{"compound": "wurtzite gallium(III) nitride", "space_group": "P63mc, no. 186", "system": "In_Ga-H_i pair, charge state +1, Cs symmetry", "method": "HSE06 at r2SCAN's lattice", "bond length H-N (at the defect) [Å]": 1.027, "distance H···N (to the nearest acceptor that the defect's H faces) [Å]": 2.23}
{"compound": "wurtzite aluminum nitride", "system": "H_i defect, C3v-symmetric defect, net charge +1", "method": "PBEsol at r2SCAN's lattice", "bond length H-N (at the defect) [Å]": 1.024, "distance H···N (to the nearest acceptor that the defect's H faces) [Å]": 2.547}
{"compound": "β-silicon nitride", "system": "Ti_Si-H_i pair, charge state 0, Cs symmetry", "method": "RPBE at r2SCAN's lattice", "bond length H-N (at the defect) [Å]": 1.035}